r²SCAN+rVV10 predicts that an O atom (in C6H18N3O3Sn; bonded to H and O; donating an H bond to O) of the adsorbed product of the step O-Sn(NMe2)3* + O3 → O-Sn(NMe2)2(NMeCH2-OOOH)* (earlier: Sn(NMe2)4 binds at O-H and loses NMe2 as HNMe2) on α-cristobalite SiO2(101) with 4.9 single silanols per nm² (coverage 0.61 per nm²) (remark: the product may have lower forms) has a bond length O-H of 0.99 Å, a bond length O-O of 1.42 Å, a hydrogen-bond length from H to its acceptor (donated to O) of 1.75 Å and a height above the adsorbate-free surface's top heavy atom of 1.8 Å.

r²SCAN predicts that a Zn atom (bonded to 5 O; 2.72 Å from the defect) at interstitial H (charge -1; as H on metal; nearest metals Zn at 1.7 Å, Zn at 1.9 Å, Zn at 2.1 Å, Ga at 2.7 Å and Zn at 2.7 Å) in amorphous InGaZnO4 with a low mass density of 5.53 g cm⁻³ (remark: such values missed their lab check; a learned potential made the glass; usually not the lowest form at this charge) has a quadrupole coupling C_Q of ⁶⁷Zn of -20.4 MHz and a field-gradient asymmetry η of 0.81.

r²SCAN+rVV10 predicts that the reaction O-H* + SiMe3(NMe2) → O-SiMe3* + HNMe2 (first ligand exchange) on hydroxylated monoclinic HfO2(001) surface with a bridging OH density of 7.6 nm⁻² (in-plane supercell area 1.06 nm²) has a Bader charge of the reacting O atom at the transition state of -1.40 e, a Bader charge of the reacting H atom at the transition state of 0.44 e, a Bader charge of the reacting Si atom at the transition state of 2.99 e and a Bader charge of the reacting N atom at the transition state of -1.29 e.

harmonic transition-state theory on optB88-vdW//rev-vdW-DF2 predicts that the reaction cyclo[C(CH(CH)(CH2))CCHC(CH3)(O)CCH]* → CH3C(O)CCHC(CCH)CH(CH)CH2* on Ru(10-15) (remark: the same calculation in rev-vdW-DF2 missed its lab check on barriers) has a log10 of the forward rate constant in s⁻¹ (200 °C) of 3.4, a log10 of the forward rate constant in s⁻¹ (300 °C) of 5.2, a log10 of the forward rate constant in s⁻¹ (400 °C) of 6.6 and a log10 of the backward rate constant in s⁻¹ (300 °C) of -1.0.

RPBE//rev-vdW-DF2 gives the reaction Mo(CH3C(CH2)(CH3)N)((CH3)3CN)(N(CH3)2)2* → Mo((CH3)3CN)(N(CH3)2)2* + CH3C(CH2)(CH3)N* on Mo(111) (remark: this method puts whole depositions too far uphill) a reaction energy (each species adsorbed separately) of -2.35 eV.